Calculated properties

## HfTi2Fe2OsAl6 [Cm]
r2SCAN results
mean separation ⟨d⟩ between osmium and its 14 closest neighbors: 2.820 Å
mean separation ⟨d⟩ between iron and its 14 closest neighbors: 2.809 Å